compound & symmetry & system & method & remark & isotropic ⁴⁵Sc hyperfine coupling a [MHz] & axial ⁴⁵Sc hyperfine coupling b (A∥ = a + 2b) [MHz] \\
\hline
ordered Hf0.5Zr0.5O2 & Pc & Sc(Hf) center, polar orthorhombic phase, Hf and Zr in alternate (001) planes, charge 0, spin 1/2, about C1 symmetry, nucleus: Sc with 7 O at 2.11 to 2.32 Å, part of the defect, 2.16 Å from the atom with the most spin & r2SCAN on HSE06 geometries & transition-metal guests' couplings missed their lab check; a lower, rearranged state exists & -16.5 & -0.25 \\
B1 MgO & - & Ti(Mg)–Sc(Mg), charge 0, spin 3/2, about C2v symmetry, nucleus: Sc with 6 O at 2.12 to 2.22 Å, part of the defect, 2.71 Å from the atom with the most spin & r2SCAN on HSE06 geometries & transition-metal guests' couplings missed their lab check; the orbital term is left out, and may be large & 0.37 & 6.01 \\
monoclinic HfO2 & P21/c & Sc on Hf's site, charge +1, spin 1, about C1 symmetry, nucleus: Sc with 7 O at 2.11 to 2.21 Å, part of the defect, 2.16 Å from the atom with the most spin & DFT-HSE06 & transition-metal guests' couplings missed their lab check; a lower, rearranged state exists & -12.0 & 0.50 \\